Simulation summary

Crystal & Space group & System & Functional & Remark & Result \\
\hline
IrF6 & Pnma & - & r²SCAN+rVV10//rev-vdW-DF2 & not checked against measurements; open d shells are described poorly without a U & heat of formation at 298 K from solid iridium and F2 gas at 1 bar, with harmonic phonons -1.627 eV per atom \\
aqueous cleavage of the Si-O bond of Si(OH)2-O in the ring Si(OH)2O(SiH2O)4 (a cluster model of SiO2) by acid hydrolysis with H3O⁺ & - & with 3 extra explicit water molecules and 1 M etchant, via an associative route & PBE0-D3(BJ)/SMD//B3LYP-D4 & this method missed its lab check; the change with temperature is unreliable; probably too high, as the hydronium must stay beside the bond & log₁₀(k_TST/s⁻¹) per bond (80 °C, [etchant] = 1 M) -1.7; log₁₀(k_TST/s⁻¹) per bond (160 °C, [etchant] = 1 M) -1.0 \\